Task: estimate the PBEsol result for Cu2CdSiS2TeSe (P1).
Answer: bulk modulus 72 GPa